Simulation summary

Crystal; Space group; System; Method; Vacuum work function [eV]
(01-12) AlCo₃Mn₂ surface; P-3m1; -; DFT (r2SCAN); 3.95
(11-20) GeHgTe surface; P3m1; -; r2SCAN+rVV10; 4.54
WNi2; Immm; (013) surface, no spin; DFT (r2SCAN); 5.03
(10-14) CHf₂N surface; R-3m; -; DFT (r2SCAN); 2.67
zirconium tritelluride (ZrTe₃); P2₁/m; (001) surface plane; r2SCAN+D4; 4.97
(111) L12 Pd₃Y surface; -; -; DFT (r2SCAN); 4.00
(10-1) Ga₅Ir₂ surface; C2/c; -; DFT (r2SCAN); 4.47
(210) GeMoSc surface; Pnma; -; DFT (r2SCAN); 4.30
Zr2Pd; I4/mcm; (332) surface; r2SCAN+rVV10; 3.95
YZr4N4; C2/m; (31-2) surface; r2SCAN+rVV10; 2.67
(110) Al₄Co₅Fe surface; P4/mmm; -; DFT (r2SCAN); 4.92
(100) LaNi₂SbSn surface; P4/nmm; non-spin-polarized; DFT (r2SCAN); 4.08
(100) Cu₂GeSTe₂ surface; Imm2; -; DFT (r2SCAN); 5.22
(310) Sb₄Sc₅Se surface; I4/m; -; r2SCAN+rVV10; 3.96
pentaniobium trisilicide (Nb₅Si₃); I4/mcm; (213) surface plane; DFT (PBEsol); 4.21
(331) Nb₃W surface; Fm-3m; -; DFT (r2SCAN); 4.17
(110) HfN₂Ta surface; P4/mmm; -; DFT (r2SCAN); 2.55
(20-21) Ga₂Ir₃La surface; P6/mmm; -; DFT (r2SCAN); 4.21
Sr4Te3; R-3m; (01-18) surface; r2SCAN+rVV10; 2.54
(11-22) AcAlCa surface; P6₃/mmc; -; DFT (r2SCAN); 2.70
(10-10) HfN₂Sc surface; P6₃/mmc; -; r2SCAN+rVV10; 3.51
(210) A15 triniobium aluminide surface; -; -; DFT (r2SCAN); 4.09
(010) CeIrZn₂ surface; Cmcm; -; DFT (r2SCAN); 3.00
(11-2) Fe₅Sn surface; C2/m; -; DFT (r2SCAN); 4.57